First-principles data

rev-vdW-DF2 predicts that the reaction SiN(CH3)2* → N(CH3)2* + Si* on Si-terminated C49-TiSi2(021) (axes a < c < b) has a r(N···Si) of the scissile bond in the transition structure of 2.64 Å, a ν_imag of the transition state (magnitude, slab frozen) of 85 cm^-1, a net adsorbate charge at the transition state from Bader analysis of -0.59 e and a ΔE_ZPE‡ for the forward reaction of -0.02 eV.
rev-vdW-DF2 predicts that dissociation of adsorbed SiN(CH3)2 into adsorbed N(CH3)2 and an adsorbed Si atom on Si-terminated Mo3Si(110) has a r(N···Si) of the scissile bond in the transition structure of 2.77 Å, a ν_imag of the transition state (magnitude, slab frozen) of 131 cm^-1, a net adsorbate charge at the transition state from Bader analysis of -0.75 e and a ΔE_ZPE‡ for the forward reaction of -0.04 eV.
rev-vdW-DF2 gives the reaction SiN* → N* + Si* on Si-terminated TaSi2(10-12) a r(N···Si) of the scissile bond in the transition structure of 3.93 Å, a ν_imag of the transition state (magnitude, slab frozen) of 64 cm^-1, a net adsorbate charge at the transition state from Bader analysis of -1.51 e and a ΔE_ZPE‡ for the forward reaction of -0.01 eV.
rev-vdW-DF2 predicts that the elementary step *SiCl2N(C(CH3)(NCH(CH3)2))(CH(CH3)2) → *SiCl2 + *iPr-amd on the Si termination of CoSi2(111) (iPr-amd: N,N'-diisopropylacetamidinate) has a r(N···Si) of the scissile bond in the transition structure of 2.51 Å, a ν_imag of the transition state (magnitude, slab frozen) of 110 cm^-1, a net adsorbate charge at the transition state from Bader analysis of -0.53 e and a ΔE_ZPE‡ for the forward reaction of -0.03 eV.
rev-vdW-DF2 predicts that SiBr3N(CH3)2* → N(CH3)2* + SiBr3* on the Si-terminated (10-11) surface of hexagonal MoSi2 (remark: a lower path, on which other bonds change too, may exist) has a r(N···Si) of the scissile bond in the transition structure of 2.69 Å, a ν_imag of the transition state (magnitude, slab frozen) of 57 cm^-1, a net adsorbate charge at the transition state from Bader analysis of -0.82 e and a ΔE_ZPE‡ for the forward reaction of -0.05 eV.
rev-vdW-DF2 gives the reaction SiN(CH3)2* → N(CH3)2* + Si* on Si-terminated HfSi(210) (axes b < c < a) a r(N···Si) of the scissile bond in the transition structure of 2.78 Å, a ν_imag of the transition state (magnitude, slab frozen) of 98 cm^-1, a net adsorbate charge at the transition state from Bader analysis of -0.80 e and a ΔE_ZPE‡ for the forward reaction of -0.06 eV.
rev-vdW-DF2 gives SiFN(CH3)2(ads) → N(CH3)2(ads) + SiF(ads) on RhSi(011) with Si termination, MnP structure type, axes b < a < c a r(N···Si) of the scissile bond in the transition structure of 2.63 Å, a ν_imag of the transition state (magnitude, slab frozen) of 137 cm^-1, a net adsorbate charge at the transition state from Bader analysis of -0.10 e and a ΔE_ZPE‡ for the forward reaction of -0.05 eV.
rev-vdW-DF2 predicts that the reaction SiF3N(CH3)2* → N(CH3)2* + SiF3* on Si-terminated PtSi(011) (axes b < a < c) has a r(N···Si) of the scissile bond in the transition structure of 1.91 Å, a ν_imag of the transition state (magnitude, slab frozen) of 89 cm^-1, a net adsorbate charge at the transition state from Bader analysis of -0.29 e and a ΔE_ZPE‡ for the forward reaction of -0.02 eV.
rev-vdW-DF2 predicts that the reaction SiCl2N(C(CH3)(NCH3))(CH3)* → Me-amd* + SiCl2* on Ni/Si-terminated NiSi(010) (axes b < a < c) (Me-amd: N,N'-dimethylacetamidinate) has a r(N···Si) of the scissile bond in the transition structure of 2.49 Å, a ν_imag of the transition state (magnitude, slab frozen) of 85 cm^-1, a net adsorbate charge at the transition state from Bader analysis of -0.75 e and a ΔE_ZPE‡ for the forward reaction of 0.00 eV.